Calculations on WPt2Cu (P4/mmm) with PBEsol yield a density of states within about 0.4 eV of the Fermi level of 0.491 states/eV per atom.

With OFR2, we obtain for a neutral Zr-on-Si antisite (site 4 of 4) in Zr3NbSi4C8 (Pm) (32-atom cell) (remark: doubtful: the average over energy may be far from the value at the Fermi level itself, and can even change the other way) a density of states within about 0.4 eV of the Fermi level of 0.221 states/eV per atom.

Calculations on a neutral Sn antisite on the Co site (SnCo) (9-fold site) in SnCoHf (P-62c, No. 190) (36-atom cell, from the pure elements) with HSE06 (remark: doubtful: it includes the strain energy of another functional's geometry) yield a formation energy of 3.78 eV.

With PBEsol, we obtain for Cu2NpGe2(1 0 0) surface (I4/mmm, No. 139) (4.0 Å film) a work function of 4.23 eV.